{"formula": "SnGe4S2Se3", "sg": "R3m", "case": "(11-20) surface, 7.8 Å film", "xc": "r²SCAN-L", "remark": "doubtful: the cells may differ in a second way, such as a distortion that only some of them made, so their differences needn't come from the stated change", "ionisation energy [eV]": 4.88}